Calculated properties

Within DFT-r2SCAN, Pd₆La₂As [C2/m] is found to have an interband imaginary permittivity ε″ at 3 eV of 13 and an interband imaginary permittivity ε″ at 5 eV of 9.8.